Within r2SCAN meta-GGA, the Σ17 (334)[1-10] symmetric tilt grain boundary in bcc W is found to have a smallest distance between two W atoms of 2.45 Å.